Computed values

Compound; Symmetry; System; Theory; Remark; Result; experiment
Mg4LaY; F-43m, cubic; -1.5% (110) biaxial strain; PET-MAD-S 1.6 (machine-learned potential); -; lowest optical-branch frequency at the BZ center (negative for an imaginary mode) 82.69 cm^-1; -
ordered Sn0.4Ge0.6S0.4Se0.6; R3m, rhombohedral; -; HSE; doubtful: the gap is so narrow that the bands may be inverted; mh* (harmonic average over directions) 0.363 m₀; -
Y4Rh3Pd; P4/mmm, tetragonal; -; rMS-RPBEl; -; computed band gap Eg 0.00 eV; -
CaNiF6; R-3; +4.5% uniaxial strain along [1-100]; GGA-PBEsol; -; atomic volume 13.4 A^3/atom; -
HfTeHI; Cm; -; LDA; -; atomic volume 21.1 A^3/atom; -
FeSi-type RuSi; P213, cubic; -; LDA; -; atomic volume 12.7 A^3/atom; -
In5AlSb5As; P3m1, trigonal; -; GGA-PBEsol; -; "lowest optical-branch frequency at the BZ center (negative for an imaginary mode) 23.09 cm^-1; mean phonon thermal conductivity κph at a temperature of 300 K 8.762 W/(m K); in-plane (⊥ c) lattice thermal conductivity at 300 K 9.640 W/(m K); orientation-averaged phonon thermal conductivity at 300 K for isotopically pure material 8.802 W/(m K)"; -
ordered Ga0.5Al0.5Te0.125Se0.875; P3m1, trigonal; -; PET-MAD-S 1.6+D3(BJ) (machine-learned potential); -; lowest optical-branch frequency at the BZ center (negative for an imaginary mode) 12.39 cm^-1; -
In6AlP6Sb; R3m, rhombohedral; -; MACE-MPA-0 (machine-learned potential); -; "shear modulus (VRH average) 25.77 GPa; modulus of elasticity (Hill average) 68.33 GPa; elastic constant C11 106.5 GPa; elastic constant C12 49.26 GPa; elastic constant C13 40.74 GPa; elastic constant C33 113.4 GPa"; -
Ti2TaAl9; Fmmm; -; EAM (force field); doubtful: it relaxed to a cell whose proportions differ from the given one's by over 8%; bulk elastic modulus 81 GPa; -
La3RuZn2; P4/mmm, tetragonal; -1.6% (001) biaxial strain; r²SCAN; -; "lattice parameter a 3.576 Å; cell parameter along the c axis 11.68 Å; crystallographic density Dx 7.210 g cm⁻³; average distance from each atom to its closest neighbor 3.130 Å; distance from ruthenium to the closest atom in its first coordination shell 3.074 Å; maximum first-shell bond length around ruthenium 3.074 Å"; -
φ-AgIn2; I4/mcm, tetragonal; -3% (001) biaxial strain; PET-MAD-S 1.6 (machine-learned potential); without LO-TO splitting; top zone-centre optical mode 156 cm^-1; -
Li2BaMg2Ga2; R-3m, rhombohedral; constrained to the Li2BaMg2Si2 lattice; SOGGA; -; computed band gap Eg 0.00 eV; -
Ta10CoCu; C2/m, monoclinic; -; PBEsol+SOC; -; net magnetic moment μ 0.05 μ_B/atom; -
K2GaCl5; I4mm; -; BLYP; -; atomic volume 33.7 A^3/atom; -
Ag2ScBO4; I-4; -; r²SCAN+D3(BJ); -; "orientationally averaged electronic relative permittivity εr,∞ 4.583; mean long-wavelength refractive index 2.141"; -
YInS2; R3m, rhombohedral; -; LDA (VWN); -; mh* (harmonic average over directions) 0.326 m₀; -
FeIr2Rh2; Cm, monoclinic; -; r²SCAN; not the ground state; "mean separation ⟨d⟩ between iridium and its 12 closest neighbors 2.685 Å; mean separation ⟨d⟩ between rhodium and its 12 closest neighbors 2.688 Å"; -
Y3Au2Si; P4/mmm; on the lattice of Y3Au2Ga; HSE03; -; density of electronic states g(E) within roughly 0.2 eV on either side of the Fermi level 0.513 states/eV per atom; -
Ba2RhCu2; R-3m; -; HSE; -; computed band gap Eg 0.00 eV; -
Cs3As; Fm-3m, cubic; -; AM05; -; formation energy per atom -0.43 eV atom⁻¹; -
Cd3SnTe4; I-42m; -; r²SCAN; -; mh* (harmonic average over directions) 0.631 m₀; -
ZnHg2O3; Cc, monoclinic; -; GGA-PBEsol; -; Debye characteristic temperature from elastic data 194.8 K; -
GeS2; Fdd2, orthorhombic; +1.6% strain along the [010] axis, no transverse cell relaxation; HSE12s; -; computed band gap Eg 3.71 eV; unstrained GeS2 (phase not stated): band gap = 3.4 eV